DFT results

amorphous SiO2 with 4.1 OH/nm², reaction O-H* + Ru(EtCp)2 → O-Ru(EtCp)* + EtCpH (Ru(EtCp)2 = bis(ethylcyclopentadienyl)ruthenium) at a full inhibitor layer of methanesulfonic acid (bound by MeSO3H + OH* → CH3SO3* + H2O; 3.4 per nm²), A = 1.45 nm², P = 10 Pa by transition-state theory on rev-vdW-DF2//r2SCAN+rVV10 (remark: not checked against measurements; a spectator ligand has slipped on or left its metal; one patch of a glass that a learned potential made; the slab has a lower form; with estimated vibrations) => log10 of the net rate per site in s⁻¹, ignoring competing reactions (150 °C) -39.4, log10 of the net rate per site in s⁻¹, ignoring competing reactions (250 °C) -32.5, log10 of the net rate per site in s⁻¹, ignoring competing reactions (350 °C) -27.7